First-principles data

| compound | space group | system | theory | remark | result | measured |
|---|---|---|---|---|---|---|
| Cs3BrI2 | Cmmm | (100) surface, 12.6 Å film | DFT-PBEsol | - | CBM depth below vacuum 1.45 eV | - |
| Pb2ZrTiO6 (lead zirconium titanium oxide) | Amm2 | - | DFT-PBEsol | - | lattice parameter a 4.015 Å; b 7.998 Å; lattice parameter c 8.389 Å; density ρ 8.006 g/cm^3; mean nearest-neighbour (NN) spacing 2.034 Å; minimum nearest-neighbour distance 1.767 Å | - |
| BN | Fmm2 | nanosheet, 3 layers | HSE06@PBE | - | CBM depth below vacuum 1.42 eV | BN (cubic, F-43m): electron affinity = -0.3 eV |
| chalcopyrite Ga2PAs(110) surface | - | 9.8 Å film | DFT-PBEsol | - | mean nearest-neighbour (NN) spacing 2.363 Å; extent of the slab's atomic coordinates along the surface normal 8.349 Å; minimum nearest-neighbour distance 2.316 Å | - |
| InAlN2 | I-42d | (110) surface, 8.3 Å film | rev-vdW-DF2 | - | theoretical VBM–CBM gap 0.91 eV | Al0.5In0.5N (alloy, wurtzite, P63mc): optical gap = 2.56 eV (film, sputtered on sapphire, degenerate n-type 10^20-10^21 cm-3, Burstein-Moss shifted) |
| wurtzite BP | P63mc | neutral Cu interstitial, 36-atom cell, P-rich | PBE+D3(BJ) | doubtful: it includes the strain energy of another functional's geometry | defect formation energy 4.63 eV | - |
| VSe2 (vanadium selenide) | P-3m1 | - | optB88-vdW | - | net spin moment 0.00 μB per atom | - |
| fcc La | - | yttrium substitutional, 1 in 27 | PET-OMAD-S (machine-learned potential) | - | substitutional energy 0.12 eV | - |
| Be3ZnO4 (beryllium zinc oxide) | I-42m | lithium on the beryllium site (site 1 of 2), under +0.5% of biaxial strain in the (001) plane, 1 in 15 | DFT-PBE | - | M_tot per cell 0.998 μB; maximum site-projected spin moment 0.142 μB | - |
| monoclinic CoGe | C2/m | (100) surface, 11.6 Å film | optB86b-vdW | - | density of states N(E) averaged over approximately EF ± 0.2 eV 0.751 states/eV per atom | - |
| rutile GeO2(110) surface | - | 12.7 Å film | DFT-r2SCAN | - | ionisation energy 8.29 eV | - |
| GeSi4C5 | I-4m2 | gallium on the germanium site, 1 in 5 | DFT-PBE | - | lattice parameter a 3.135 Å; lattice parameter c 22.25 Å; average nearest-neighbor distance at the 4-coordinate dopant site 2.036 Å; ΔV/V (per-atom volumes) 0.308 % | - |
| Fe3RuZn2Ge2 | I4mm | - | DFT-PBE | - | density ρ 8.820 g/cm^3; mean nearest-neighbour (NN) spacing 2.497 Å; lattice parameter a 4.192 Å; lattice parameter c 11.67 Å; average distance from Ru to its 14 nearest neighbors 2.747 Å; average distance from Fe to its 14 nearest neighbors 2.717 Å | - |
| InGaN2 (indium gallium nitride) | Pmc21 | - | DFT-r2SCAN | doubtful: it includes the strain energy of another functional's geometry | heat of formation -0.34 eV atom⁻¹ | - |
| AgBiAsI(11-20) surface | P3m1 | 4.3 Å film | DFT-PBE | - | surface energy 0.19 J/m2 | - |
| PbFCl-type SrFBr(100) surface | - | 4.2 Å film | DFT-PBE | - | CBM depth below vacuum 2.51 eV | - |
| W4Se7Te | P3m1 | neutral tungsten vacancy (site 2 of 4), 36-atom cell | DFT (LDA) | - | M_tot per cell 0.092 μB; maximum site-projected spin moment 0.011 μB | - |
| δ-Al3Ni2(0001) surface | P-3m1 | 19.6 Å film | DFT-PBE | - | work function φ 4.24 eV | - |
| Zr3CN2 | Immm | - | PET-MAD-S 1.6 (machine-learned potential) | - | Hill-averaged shear modulus GH 154.9 GPa; aggregate Young's modulus Y (VRH) 374.7 GPa | - |
| CuInSe2 | P3m1 | neutral Se vacancy (next to 1 Cu and 3 In), 36-atom cell, from the pure elements | PET-OMat-S (machine-learned potential) | - | defect formation energy 1.64 eV | - |
| IrPtGeSi(100) surface | Pmn21 | 10.8 Å film | DFT-r2SCAN | - | work function φ 4.91 eV | - |
| B27 TiSi | - | neutral oxygen at an interstitial site, 32-atom cell, Si-rich | DFT-PBEsol | - | defect formation energy -1.36 eV | - |
| ZrTe2 (zirconium telluride) | - | nanosheet | PW91 | - | work function φ 4.91 eV | - |
| GaGeTe | R-3m | nanosheet, 2 layers | PBE+D3(BJ) | - | cleavage energy 0.33 J/m2 | - |
| In6SbAs2P3 | P31m | iron on the indium site (next to 2 As, 1 P and 1 Sb), 1 in 18 | DFT-r2SCAN | - | substitutional energy 1.27 eV | - |
| HfTiSi4 | F222 | (110) surface, 8.5 Å film | DFT-PBE | - | mean nearest-neighbour (NN) spacing 2.544 Å; extent of the slab's atomic coordinates along the surface normal 7.737 Å; minimum nearest-neighbour distance 2.459 Å | - |
| C54 TiGe2 | Fddd | (100) surface, 3.7 Å film | DFT-r2SCAN | - | density of states N(E) averaged over approximately EF ± 0.2 eV 0.615 states/eV per atom | - |
| Sn3SiS8 | C2 | - | DFT-PBE | - | conduction-band effective mass 0.45 mₑ | - |
| ZrWN2 | P-6 | - | DFT (LDA) | doubtful: it includes the strain energy of another functional's geometry | heat of formation -1.41 eV atom⁻¹ | - |
| Bi4SbAs3 | R3m | - | PET-OMAD-S (machine-learned potential) | - | bulk modulus B 42 GPa | - |
| CaZrCo4Si4 (calcium zirconium cobalt silicide) | C2/m | (010)-oriented surface, 5.7 Å film | DFT-r2SCAN | - | work function φ 4.24 eV | - |
| SnPt2SSe5 | Cm | - | PBE+D3(BJ) | doubtful | density of states N(E) averaged over approximately EF ± 0.2 eV 0.080 states/eV per atom | - |